First-principles data

| Crystal | Symmetry | Case | Method | Computed smallest direct gap [eV] | observed |
|---|---|---|---|---|---|
| tetragonal TiBaO3 | - | - | GW (G0W0 from PBE) | 3.520 | smallest direct gap = 3.13 eV (tetragonal, single crystal, 298 K, from k^2 extrapolation, optical absorption edge) |
| HfSiO4 | C2 | at a pressure of 4 GPa | HSE06@PBE | 7.186 | - |